DFT results

| compound | symmetry | case | theory | remark | result |
|---|---|---|---|---|---|
| L11 AgPd | - | neutral Ag vacancy ($\mathrm{V_{Ag}}$), palladium-rich, 32 atoms/cell | DFT (PBEsol) | - | defect formation energy 1.20 eV |
| trigonal Mg$_3$S$_4$Te$_2$Zn$_3$ | #156 | neutral Te vacancy ($\mathrm{V_{Te}}$) (next to 4 Mg), 36 atoms per supercell, pure elements as reference | DFT (PBEsol) | - | defect formation energy 1.99 eV |
| PuNi5 | P6/mmm | Au substituting for Ni (6-fold site), 1 in 30 | DFT (PBEsol) | - | unit-cell edge length a 4.835 angstrom; unit-cell edge length c 3.922 angstrom; doped-site bond distance d$_{avg}$, averaged over the 6 nearest neighbours 2.499 angstrom; atomic volume change ΔΩ/Ω$_0$ 1.943 % |
| monoclinic GeSb$_2$Ti$_5$ | #15 | Si at the Ge position ($\mathrm{Si_{Ge}}$), substitution level 1/4 | hybrid DFT (HSE06) | - | energy of substitution -0.34 eV |
| hexagonal AlCo$_5$ (10$\bar{1}$0) surface | #189 | slab thickness = 14.9 Å | DFT (PBEsol) | - | DOS within ~0.2 eV of E$_F$ 1.183 states/eV per atom; spin polarization ratio near the Fermi energy -60.54 %; largest local spin magnetic moment μ$_{spin}$ 1.649 μ_B |
| tetragonal AlCoRhTi | #119 | - | DFT (PBEsol) | - | volume 13.0 Å^3/atom |
| AgBC4PN3 | R3m | - | DFT (PBEsol) | doubtful | orientationally averaged effective hole mass (harmonic average) 2.135 m0 |
| tetragonal AgIn$_4$ (001) surface | #87 | slab thickness = 4.9 Å | N12 | doubtful | DOS within ~0.2 eV of E$_F$ 0.676 states/eV per atom |
| orthorhombic CSn$_3$ | #59 | - | OFR2 | doubtful: it includes the strain energy of another functional's geometry | formation energy per atom 0.56 eV/atom |
| monoclinic MgPbSe$_6$Sn$_4$ | #10 | neutral Sn vacancy ($\mathrm{V_{Sn}}$) (site 2 of 2), 24 atoms per supercell, pure elements as reference | optB88-vdW | - | defect formation energy 1.32 eV |
| Sr2Ag3AlSn4 | P-4m2 | neutral Ag vacancy (5-fold site), 30-atom cell | DFT (r2SCAN) | - | mean outward relaxation of the nearest neighbours around the defect -0.134 angstrom; maximum change in position of a host atom 0.243 angstrom |
| hexagonal Au$_3$CaZn$_3$ | #176 | - | DFT (r2SCAN) | - | formation energy per atom -0.39 eV/atom |
| monoclinic Au$_8$InSn$_2$ (100) surface | #12 | slab thickness = 14.7 Å | DFT (PBEsol) | doubtful | DOS within ~0.2 eV of E$_F$ 0.394 states/eV per atom |
| orthorhombic AgPS (100) surface | #62 | slab thickness = 11.8 Å | HISS | - | calculated energy gap 1.15 eV |
| triclinic AgF$_{12}$P$_2$ | #2 | - | HSE06+D3(BJ) | - | DOS within ~0.4 eV of E$_F$ 0.179 states/eV per atom |
| AlF$_7$MgNa$_2$ weberite | - | neutral F vacancy ($\mathrm{V_{F}}$) (next to 2 Mg), 44-site supercell | PBE0-1/3 | - | calculated largest energy gap near the Fermi level 7.052 eV; calculated highest occupied to lowest unoccupied eigenvalue gap 2.748 eV; net spin magnetisation per cell 1 μ_B; largest local spin magnetic moment μ$_{spin}$ 0.027 μ_B |
| tetragonal Ag$_2$Al$_2$La (100) surface | #129 | slab thickness = 11.0 Å | DFT (r2SCAN) | - | E$_{vac}$ − E$_F$ 3.79 eV |
| cubic Cs$_2$F$_6$FeRb (110) surface | #225 | slab thickness = 6.5 Å | DFT (r2SCAN) | - | VBM depth below vacuum 5.65 eV |
| rhombohedral CuRh$_3$ (10$\bar{1}$0) surface | #166 | slab thickness = 7.7 Å | DFT (r2SCAN) | - | E$_{vac}$ − E$_F$ 4.80 eV |
| InY$_2$Zn | - | (110) thin film, approx. thickness 8 Å, Ga instead of the outermost In | hybrid DFT (HSE06) | - | E$_{vac}$ − E$_F$ 3.64 eV |
| rhombohedral Ca$_3$LaNi$_8$ | #160 | - | DFT-LDA | - | DOS within ~0.4 eV of E$_F$ 0.776 states/eV per atom |
| tetragonal Ag$_2$GeHgSe$_4$ (100) surface | #121 | slab thickness = 14.7 Å | HISS+SOC | - | VBM depth below vacuum 6.70 eV |
| tetragonal ordered Ta$_{0.8}$Nb$_{0.2}$ | #87 | neutral Ta on the Nb site ($\mathrm{Ta_{Nb}}$), niobium-rich, 25 atoms/cell | TM | doubtful: it includes the strain energy of another functional's geometry | defect formation energy 0.03 eV |
| LaZn4 | Cmcm | (100) surface, 12.5 Å film | DFT (r2SCAN) | - | average nearest-neighbour interatomic distance 2.639 angstrom; slab thickness between the outermost nuclei 11.79 angstrom; minimum nearest-neighbour distance 2.459 angstrom |